amorphous InGaZnO4 of low density (4.75 g/cm³), O atom (bonded to 2 Ga and 1 Zn at 1.82 to 2.10 Å), defect-free, quenched sample 4 / r²SCAN (remark: such values missed their lab check; a learned potential made the glass) / ¹⁷O QCC (C_Q) 5.39 MHz / quadrupole asymmetry parameter η 0.81